Computed values

## HfO2 on the In-terminated InP(001) surface, mean line of the regular Hf atoms inside the amorphous HfO2 in a stack
PBEsol on HSE06 geometries results
remark: one small model of the interface; the frozen core made Hf's shifts 21% too large in test molecules
spread (standard deviation) of initial-state 4f core-level shifts among hafnium atoms: 0.37 eV